loss of one H atom from adsorbed RuH2(PF3)4 to the Al/Ru-terminated RuAl(110) surface, leaving RuH(PF3)4* and H*
functional: rev-vdW-DF2
remark: this method missed its lab check; a pose with a barely broken bond is lower; an earlier saddle may be higher; further bonds break past the saddle; the top lies below the separated reactants or products
barrier height from the adsorbed reactant to the transition state: -0.03 eV